{"formula": "TlK3As2", "sg": "Ibam, No. 72", "xc": "r2SCAN+rVV10", "electric field gradient V_zz at Tl [×10²¹ V/m²]": 1.65, "η_Q(Tl)": 0.88, "electric field gradient V_zz at As [×10²¹ V/m²]": -21.2, "η_Q(As)": 0.11, "modulus of the arsenic nuclear quadrupole coupling e²Qq/h [MHz]": 160, "maximum arsenic nuclear quadrupole resonance (NQR) frequency [MHz]": 80.0}
{"formula": "LaAuZn2", "sg": "F-43m", "xc": "r2SCAN meta-GGA", "DOS at the Fermi level (SOC included) [per eV per atom]": 0.42}
{"formula": "Al8Zr3Y", "sg": "R3m, No. 160", "xc": "r2SCAN meta-GGA", "B_0 [GPa]": 110}
{"formula": "ZnCa2BaF8", "sg": "P-1, No. 2", "xc": "r2SCAN meta-GGA", "distance to the convex hull [meV/atom]": 115, "cohesive energy [eV atom⁻¹]": 4.94, "density [g/cc]": 4.04}
{"formula": "NdCu2Si2", "sg": "I4/mmm", "xc": "r2SCAN meta-GGA", "average Bader charge of Nd [e]": 1.53, "average Bader charge of Cu [e]": -0.30, "average Bader charge of Si [e]": -0.47}
{"formula": "RhPtCu6", "sg": "P4/mmm", "xc": "r2SCAN meta-GGA", "remark": "metallic, and in good metals electrons carry most of the heat", "κ_e (Wiedemann–Franz, 300 K) [W/(m K)]": 99, "ratio of bulk modulus to shear modulus": 3.64, "longitudinal speed of sound [km/s]": 4.75, "transverse sound velocity [km/s]": 2.13, "Debye velocity [km/s]": 2.40, "Θ_D [K]": 310, "minimal lattice thermal conductivity (k_min) [W/(m K)]": 0.94}
{"formula": "Ir7La2", "sg": "R-3m, No. 166", "xc": "r2SCAN meta-GGA", "minimum Ir–Ir interatomic distance [Å]": 2.61, "La–Ir nearest-neighbor distance [Å]": 3.09}
{"formula": "Mg2Rh2In", "sg": "Immm", "xc": "r2SCAN meta-GGA", "PDOS(E_F) of rhodium 4d orbitals per eV per atom of Rh": 0.35, "PDOS(E_F) of indium 5s orbitals per eV per atom of In": 0.076, "PDOS(E_F) of indium 5p orbitals per eV per atom of In": 0.28}
{"formula": "CaBeTeO5", "sg": "C2/c", "xc": "r2SCAN + spin-orbit coupling", "energy separation of the spin-split valence bands [meV]": 0.00, "spin-splitting coefficient α_VB [eV Å]": 0.00, "spin splitting Δ_CB [meV]": 0.00, "conduction-band spin-splitting constant α [eV Å]": 0.00}
{"formula": "MgInGa2", "sg": "Pmmn", "xc": "r2SCAN meta-GGA", "PDOS(E_F) of indium 5s orbitals per eV per atom of In": 0.14, "PDOS(E_F) of indium 5p orbitals per eV per atom of In": 0.24, "PDOS(E_F) of gallium 4s orbitals per eV per atom of Ga": 0.11, "PDOS(E_F) of gallium 4p orbitals per eV per atom of Ga": 0.38}
{"formula": "RbI2Br", "sg": "Cm", "xc": "r2SCAN+rVV10 shifted to the HSE06 gap", "RI at 589 nm (46° from the c axis)": 1.76, "index of refraction for b-polarized light (589 nm)": 1.78, "principal refractive index at 589 nm (33° from a)": 3.12}
{"formula": "Nb3W2Mo3", "sg": "Immm", "xc": "r2SCAN meta-GGA", "400–700 nm absorption cross section per volume of a sphere in water in the small-particle limit [μm²/μm³]": 10, "700–1350 nm absorption cross section per volume of a sphere in water in the small-particle limit [μm²/μm³]": 3.8}
{"formula": "Li7SbAs4", "sg": "C2/c", "xc": "r2SCAN meta-GGA", "average Bader charge of Li [e]": 0.87, "average Bader charge of Sb [e]": 0.52, "average Bader charge of As [e]": -1.65}
{"formula": "Pu3BiK4Se8", "sg": "R-3m, No. 166", "xc": "r2SCAN+rVV10", "theoretical E_gap [eV]": 0.91}
{"formula": "InLa2CaC", "sg": "P4/mmm, No. 123", "xc": "r2SCAN meta-GGA", "spectral position of the reflectivity minimum [nm]": 410, "reflectance at the local minimum of the reflection spectrum [%]": 40}
{"formula": "Y2PSe", "sg": "Pmmn", "xc": "r2SCAN meta-GGA", "daylight transmittance of a 10 nm film [%]": 80, "width of the hyperbolic frequency range [eV]": 0.00, "average imaginary part of the interband relative permittivity (800–2500 nm)": 10}
{"formula": "Ba4Sb2SiSe11", "sg": "Cmc21", "xc": "r2SCAN+rVV10", "theoretical direct band gap [eV]": 1.27, "theoretical band gap with SOC [eV]": 1.21, "experimental value": "band gap 1.43 eV (orthorhombic)"}
{"formula": "Mn3Nb3Ge2Si", "sg": "P-62m, No. 189", "xc": "r2SCAN meta-GGA", "theoretical E_gap [eV]": 0.00}
{"formula": "Ga2ZnSe4", "sg": "P-42m, No. 111", "xc": "HSE06 hybrid DFT", "theoretical E_gap [eV]": 2.18, "experimental value": "Ga2ZnSe4 (phase not stated): band gap 2.2 eV (298 K, approximate value)"}
{"formula": "ZnCu2Ca5", "sg": "I4/mcm, No. 140", "xc": "r2SCAN meta-GGA", "shear elastic modulus [GPa]": 15.0, "elastic modulus [GPa]": 38.9, "Poisson's ratio ν": 0.29, "density [g/cc]": 2.94, "bulk modulus [GPa]": 31.2, "universal elastic anisotropy (A_U)": 0.15}
{"formula": "InSrNaAs2", "sg": "C2/m, No. 12", "xc": "r2SCAN+rVV10", "effective mass of electrons [mₑ]": 0.12}
{"formula": "TaNb6Zn", "sg": "Amm2", "xc": "r2SCAN meta-GGA", "reflectance at 450 nm [%]": 57, "reflectance at 550 nm [%]": 65, "reflectance at 633 nm [%]": 67, "reflectance at 650 nm [%]": 67}
{"formula": "PtFe8Ti3", "sg": "P3m1, No. 156", "xc": "r2SCAN + spin-orbit coupling", "platinum orbital moment m_orb for S ∥ c [μ_B]": 0.110, "μ_orb of Pt (spins ∥ a) [μ_B]": 0.123}
{"formula": "Np2La5S12", "sg": "C2/m, No. 12", "xc": "r2SCAN+rVV10", "net spin magnetisation including spin-orbit coupling [μB per formula unit]": 4.74}